formula, space group, theory, remark, result
AuPt₇, Fm-3m, GFN1-xTB (tight binding), -, elastic constant C11 184.6 GPa; elastic constant C12 190.3 GPa; elastic constant C44 -13.64 GPa
AuRuMo, I4mm, HSE06, doubtful: the cell is unstable against strain in DFT, elastic constant C11 229.8 GPa; elastic constant C12 344.5 GPa; elastic constant C13 181.1 GPa; elastic constant C33 285.2 GPa; elastic constant C44 104.3 GPa
SnAuAg, I4mm, SevenNet-0 (machine-learned potential), -, elastic constant C11 70.62 GPa; elastic constant C12 67.28 GPa; elastic constant C13 68.83 GPa; elastic constant C33 126.5 GPa; elastic constant C44 -0.59 GPa
NaAlS2, I-4m2, PET-MAD-S 1.6 (machine-learned potential), -, elastic constant C11 130.1 GPa; elastic constant C12 0.21 GPa; elastic constant C13 17.43 GPa; elastic constant C33 94.73 GPa; elastic constant C44 -0.44 GPa
HfLaNaO₄, P4/nmm, MACE-MPA-0 (machine-learned potential), doubtful: the cell is unstable against strain in DFT, elastic constant C11 159.2 GPa; elastic constant C12 27.69 GPa; elastic constant C13 88.04 GPa; elastic constant C33 142.3 GPa; elastic constant C44 -111.1 GPa
NiCu₂O₂, R-3m, GGA-PBEsol, doubtful: the cell is unstable against strain in DFT, elastic constant C11 229.4 GPa; elastic constant C12 147.9 GPa; elastic constant C13 152.4 GPa; elastic constant C33 257.7 GPa; elastic constant C44 -61.75 GPa
LuY₂LaO₆, P3m1, MACE-MPA-0 (machine-learned potential), -, elastic constant C11 208.6 GPa; elastic constant C12 142.0 GPa; elastic constant C13 94.78 GPa; elastic constant C33 161.0 GPa; elastic constant C44 73.16 GPa
Ba2PtGa, R3m, SevenNet-l3i5 (machine-learned potential), -, elastic constant C11 40.30 GPa; elastic constant C12 22.88 GPa; elastic constant C13 0.10 GPa; elastic constant C33 -0.05 GPa; elastic constant C44 -0.04 GPa
Au₃Zr, P6₃/mmc, PET-MAD-S 1.6 (machine-learned potential), -, elastic constant C11 120.3 GPa; elastic constant C12 125.0 GPa; elastic constant C13 95.96 GPa; elastic constant C33 228.8 GPa; elastic constant C44 47.48 GPa
Zn₄LuMg₂, I4/mmm, PET-OMAD-S (machine-learned potential), -, elastic constant C11 128.8 GPa; elastic constant C12 43.66 GPa; elastic constant C13 33.99 GPa; elastic constant C33 93.07 GPa; elastic constant C44 -11.36 GPa
NaBrF₂, P6₃/mmc, PET-MAD-S 1.6 (machine-learned potential), doubtful: the cell is unstable against strain in DFT, elastic constant C11 39.25 GPa; elastic constant C12 13.86 GPa; elastic constant C13 22.98 GPa; elastic constant C33 82.42 GPa; elastic constant C44 -9.33 GPa
V₈N, Fm-3m, GGA-PBEsol, doubtful: the cell is unstable against strain in DFT, elastic constant C11 19.21 GPa; elastic constant C12 308.2 GPa; elastic constant C44 -44.78 GPa
TiAg₂F₆, P-31m, GGA-PBEsol, doubtful: the cell is unstable against strain in DFT, elastic constant C11 65.34 GPa; elastic constant C12 54.58 GPa; elastic constant C13 63.48 GPa; elastic constant C33 88.24 GPa; elastic constant C44 3.83 GPa
CsSbCl₆, R-3, PET-OMat-S (machine-learned potential), -, elastic constant C11 5.13 GPa; elastic constant C12 3.26 GPa; elastic constant C13 3.47 GPa; elastic constant C33 18.78 GPa; elastic constant C44 1.92 GPa
AlNb₂TiC₃, R3m, GGA-PBEsol, doubtful: the cell is unstable against strain in DFT, elastic constant C11 368.9 GPa; elastic constant C12 169.5 GPa; elastic constant C13 121.1 GPa; elastic constant C33 303.4 GPa; elastic constant C44 -231.2 GPa
Al₃Mo₄Ti, I4/mmm, r²SCAN, doubtful: the cell is unstable against strain in DFT, elastic constant C11 182.3 GPa; elastic constant C12 266.1 GPa; elastic constant C13 122.1 GPa; elastic constant C33 302.3 GPa; elastic constant C44 82.58 GPa